| crystal | space group | case | functional | result |
|---|---|---|---|---|
| AuGaSTe | R3m | - | rev-vdW-DF2 | density of states within about 0.2 eV of the Fermi energy 0.273 states/eV per atom; mean carrier speed at the Fermi energy 3.961 10⁵ m/s |
| molybdenum sesquioxide (Mo2O3) | R-3c | -1% uniaxial strain along [11-20] | r2SCAN meta-GGA | density of states within about 0.2 eV of the Fermi energy 0.134 states/eV per atom; E_strained − E_unstrained 1.129 meV/atom; uniaxial stress (tension positive) -3.272 GPa |